Calculated properties

| crystal | system | theory | remark | lowest-formation-energy charge state with the Fermi level at the valence band edge of 4H-SiC [e] | equilibrium defect charge with EF aligned to the bottom of the conduction band of 4H-SiC [e] |
|---|---|---|---|---|---|
| a C dangling bond (backed by three Si, a C adatom over a second-layer C) with B in place of the C near the interface of SiO2 on the polar faces of 4H-SiC | 0.4 Å into the amorphous SiO2 from interface 1, the Si face, (0001), of 4H-SiC against SiO2 | HISS | one site in one model; shallow levels aren't counted | 2 | 0.00 |